Simulation summary

| Compound | Space group | System | measured | Functional | Result |
|---|---|---|---|---|---|
| InGaZnO4 | R3m | -1% biaxial strain in the (11-20) plane | unstrained InGaZnO4 (phase not stated): band gap 3.4 eV | DFT-HSE06 | calculated energy gap 3.00 eV |
| Zn4SSe3 | Cm | -1.5% biaxial strain parallel to (001) | - | DFT-r2SCAN | distance from S to its farthest first-shell neighbor 2.356 Å; strain perpendicular to the (001) plane 1.476 % |